According to transition-state theory on HSE06-D3(BJ)//r2SCAN+rVV10, the reaction O-H* + O-TaCl4* → (O)2TaCl3* + HCl (later ligand exchange; following O-H* + TaCl5 → O-TaCl4* + HCl; the grafted Ta is bonded to one O and one OH of the surface) on amorphous SiO2 with 4.1 OH per nm² (1.45 nm² cell) (remark: r2SCAN+rVV10 missed its lab check on barriers; a higher saddle may lie on the way; one patch of a glass that a learned potential made; the products lie above the transition state; the saddle may be that of another motion) has a lg(k/s⁻¹) at 100 °C of 7.4, a lg(k/s⁻¹) at 200 °C of 8.5, a lg(k/s⁻¹) at 300 °C of 9.3 and a lg(k/s⁻¹) at 400 °C of 9.8.

At the transition-state theory on ωB97M-V//r2SCAN+rVV10 with a CCSD(T) cluster correction level, the etch step (*Si)SiH(OH)2 → *SiH + Si(OH)2(g) (Si(OH)2 leaving) on Si(111), with one H on each top Si atom (1.15 nm² cell) (remark: r2SCAN+rVV10 missed its lab check on barriers) shows a log10[k(25 °C)/s⁻¹] for crossing the barrier of -25.4, a log10[k(250 °C)/s⁻¹] for crossing the barrier of -8.9 and a log10[k(600 °C)/s⁻¹] for crossing the barrier of -0.2.